* cubic TiSiO4 (titanium orthosilicate) (F-43m), neutral Ti on the Si site, calculated in a cell of 24 atoms: PBEsol calculated width of the largest electronic gap close to E_F 3.940 eV, calculated energy separation between the highest filled and lowest empty states 3.940 eV
* orthorhombic FeNi5 (Amm2), neutral Fe on the Ni site (site 3 of 5), 36-atom host supercell, Fe-rich regime: r2SCAN ΔE_f -0.31 eV
* orthorhombic Cu5Ni5Sc2 (Pmmm), Hf at the Sc position (next to 10 Cu and 8 Ni), 1 out of 4: LDA density of states N(E) averaged over approximately E_F ± 0.4 eV 0.721 states/eV per atom
* tetragonal IrNb8(110) slab (I4/mmm), film thickness 13.7 Å: PBEsol density of states N(E) averaged over approximately E_F ± 0.2 eV 0.855 states/eV per atom